Within PBEsol, the KNaCdSnS4 (100) surface (I-4, tetragonal) (7.0 Å thick layer) is found to have a surface energy σ of 0.28 J m⁻².
Within r²SCAN, the AgCdAlTe3 (010) surface (Cm, monoclinic) (11.1 Å thick layer) is found to have a surface energy σ of 0.26 J m⁻².
Within r²SCAN, the SrZnGa2 (001) surface (Cmcm, orthorhombic) (6.7 Å thick layer) is found to have a surface energy σ of 0.61 J m⁻².
the MnFeHfSi2 (100) surface (I-4m2, tetragonal) (7.4 Å thick layer) was studied in SevenNet-l3i5 (machine-learned potential), where its surface energy σ equals 2.32 J m⁻².
Within HSE06, the (001) surface of FrCdI3 (C2/m) (18.2 Å film) is found to have a surface energy σ of 0.04 J m⁻².
Within PET-OMAD-S (machine-learned potential), the ZrNb3Al2C2 (11-20) surface (P3m1, trigonal) (6.3 Å thick layer) is found to have a surface energy σ of 2.47 J m⁻².
The (11-20) surface of Ti4AuAsN2 (P-6m2) (7.7 Å film) was studied in BEEF-vdW (remark: doubtful: it includes the strain energy of another functional's geometry), where its surface energy σ equals 1.67 J m⁻².
The (001) surface of TmAu2 (I4/mmm) (9.0 Å film) was studied in PBEsol, where its surface energy σ equals 1.20 J m⁻².
the Ba2Se3 (010) surface (Cmc21, orthorhombic) (13.2 Å thick layer) was studied in r²SCAN (remark: doubtful: it includes the strain energy of another functional's geometry), where its surface energy σ equals 0.38 J m⁻².
Within HSE06, the In2MnZr2S6 (010) surface (C2/m, monoclinic) (5.4 Å thick layer) (remark: not the ground state) is found to have a surface energy σ of 1.06 J m⁻².
the La3Bi2Te (010) surface (Immm, orthorhombic) (9.8 Å thick layer) was studied in optPBE-vdW (remark: doubtful: it includes the strain energy of another functional's geometry), where its surface energy σ equals 0.57 J m⁻².
Within r2SCAN+rVV10, the Fr2VOF5 (100) surface (I4mm, tetragonal) (12.7 Å thick layer) (remark: doubtful: it includes the strain energy of another functional's geometry) is found to have a surface energy σ of 0.20 J m⁻².
Within PBEsol, the In5NP2Sb2 (11-20) surface (R3m, rhombohedral) (6.3 Å thick layer) (remark: doubtful: the cells may differ in a second way, such as a distortion that only some of them made, so their differences needn't come from the stated change) is found to have a surface energy σ of 0.43 J m⁻².
the LaPtGe3 (100) surface (P2/m, monoclinic) (17.0 Å thick layer) was studied in HISS (remark: doubtful: it includes the strain energy of another functional's geometry), where its surface energy σ equals 1.12 J m⁻².
Within LDA, the FePt2Ni (100) surface (I-4m2, tetragonal) (9.3 Å thick layer) (remark: doubtful: it includes the strain energy of another functional's geometry) is found to have a surface energy σ of 2.55 J m⁻².
The (100) surface of TaCo2B4 (Immm) (7.6 Å film) was studied in PBEsol, where its surface energy σ equals 3.53 J m⁻².